Cs2NaMnI6 (space group #164) | r2SCAN+U+rVV10 | Mn magnetic moment: 4.41 μB | I magnetic moment: -0.07 μB
SrEuAuBi (space group #216) | r2SCAN+rVV10 | Eu magnetic moment: 6.92 μB | Bi magnetic moment: -0.06 μB